Simulation summary

DFT (r2SCAN) predicts that the substitutional Al-Ti pair (both on Ru sites) in Ru [P6₃/mmc] (supercell of 96 sites, pair distance 4.23 Å, ideal sites 4.27 Å apart, 3 shared host neighbours) (remark: this method missed its lab check on indium's pairs in Cu and Ag) has an E_bind (> 0 attractive, < 0 repulsive) of -0.336 eV.
PBEsol on rescaled r2SCAN geometries predicts that a pair of substitutional zinc (replacing copper) and interstitial hydrogen atoms in Cu [Fm-3m] (108-site cell, d_pair = 2.03 Å, 4 host neighbors in common, CN(H–Cu) = 5) (remark: not checked against measurements) has an E_bind (> 0 attractive, < 0 repulsive) of -0.136 eV.
DFT (r2SCAN) gives a pair of substitutional tungsten (replacing molybdenum) and interstitial oxygen atoms in Mo [Im-3m] (108-site cell, d_pair = 3.54 Å, 2 host neighbors in common, CN(O–Mo) = 6) (remark: not checked against measurements) an E_bind (> 0 attractive, < 0 repulsive) of -0.017 eV.
HSE06+rVV10 on r2SCAN+rVV10 geometries predicts that one V atom on free-standing monolayer 1H-MoSe2 with a vacancy of one Mo and three of its Se neighbours (cut from the upper face) (remark: the same calculation in r2SCAN+rVV10 missed its lab check) has a depth of the deepest binding site below the free-atom energy (positive if bound) of 5.35 eV, a transition-state energy relative to the isolated atom, for passage through the sheet of -4.59 eV, an energy of the lowest-energy site referenced to the adatom on the pristine sheet of -3.75 eV and an energy relative to an adatom on the pristine sheet at the transition state for passing through of -2.98 eV.
HSE06-D3(BJ) on r2SCAN+rVV10 geometries gives one S atom on free-standing graphene with a trivacancy (remark: barely checked against measurements) an energy released on binding the free atom at its most stable site of 6.21 eV and an energy of the deepest site relative to adsorption on the pristine sheet of -5.68 eV.
RPBE on r2SCAN+rVV10 geometries predicts that one Cd atom on free-standing monolayer 1H-WS2 with two neighbouring empty S columns (remark: the same calculation in r2SCAN+rVV10 missed its lab check) has a depth of the deepest binding site below the free-atom energy (positive if bound) of -0.51 eV, a transition-state energy relative to the isolated atom, for passage through the sheet of 3.99 eV, an energy of the lowest-energy site referenced to the adatom on the pristine sheet of 0.36 eV and an energy relative to an adatom on the pristine sheet at the transition state for passing through of 3.84 eV.
r2SCAN+rVV10 predicts that isolated Sr atom on free-standing monolayer 1H-MoS₂ with one Nb-for-Mo substitution (remark: this method missed its lab check) has a depth of the deepest binding site below the free-atom energy (positive if bound) of 3.67 eV, a transition-state energy relative to the isolated atom, for passage through the sheet of 5.90 eV, an energy relative to bulk Sr at its deepest site of -1.69 eV, an ETS for penetration vs. bulk Sr of 7.88 eV, an energy of the lowest-energy site referenced to the adatom on the pristine sheet of -1.91 eV and an energy relative to an adatom on the pristine sheet at the transition state for passing through of 7.66 eV.
rev-vdW-DF2 on r2SCAN+rVV10 geometries predicts that one Li adatom on freestanding perfect 1H-WSe₂ monolayer with the in-plane lattice expanded by 6% biaxially (remark: the same calculation in r2SCAN+rVV10 missed its lab check) has a depth of the deepest binding site below the free-atom energy (positive if bound) of 1.88 eV and a transition-state energy relative to the isolated atom, for passage through the sheet of 0.51 eV.